With DFT-r2SCAN, we obtain for Ni segregated at the Σ5 (310)[001] symmetric tilt grain boundary in fcc Al (most stable site, one solute atom per 1.01 nm²) (remark: may depend on the cell's size) a shortest Ni-Al distance from the solute of 2.38 Å, a Bader charge of the Ni solute of -3.89 e and a Voronoi volume of the Ni solute of 12.2 Å³.
With CCSD(T)//ωB97X-D3(BJ), we obtain for the protonolysis channel of the gas-phase In(CH<sub>3</sub>)<sub>3</sub> + CH<sub>3</sub>C(O)OH reaction leading to In(CH<sub>3</sub>C(O)O)(CH<sub>3</sub>)<sub>2</sub> + CH<sub>4</sub> (remark: the same calculation in ωB97M-V missed its lab check on activation energies; its basis overbinds saddles with such heavy atoms, so the barrier is probably too low) an activation enthalpy at 298 K (from separated reactants, singlet path) of -33.9 kJ/mol.
Calculations on Ga-site-doped GaAs (F-43m) with 6.9×10²⁰ Hg atoms per cm³ (3.12% of that sublattice) (periodic array of neutral dopants, at the undoped r2SCAN lattice, no spin-orbit coupling) with TASK on r²SCAN geometries (remark: not checked against measurements) yield a band velocity relative to the undoped band's (corrected for the array's band folding, at the Fermi surface) of 0.98, a spectral weight kept by the unfolded band (at the Fermi surface) of 77 %, a share of the band on Hg (at the Fermi surface) of 6.4 % and a share of the band on the replaced atom before doping (at the Fermi surface) of 0.8 %.
With ωB97M-V/SMD//B3LYP-D4, we obtain for Si–O bond cleavage in SiF<sub>3</sub>-OSiH<sub>3</sub> (a cluster model of SiO<sub>2</sub>) by NH<sub>3</sub> in aqueous solution (3 further explicit waters, etchant at 1 mol/L, associative path) (remark: this method missed its lab check; another of the molecules may react from a side branch more easily) a gas-phase electronic part of the Gibbs energy barrier at 25 °C of 45.8 kJ/mol, a continuum solvation part of the Gibbs energy barrier at 25 °C of -5.2 kJ/mol, a zero-point part of the Gibbs energy barrier at 25 °C of -3.4 kJ/mol, a thermal enthalpy part of the Gibbs energy barrier at 25 °C of 0.4 kJ/mol and an entropic (-TΔS) part of the Gibbs energy barrier at 25 °C of -2.5 kJ/mol.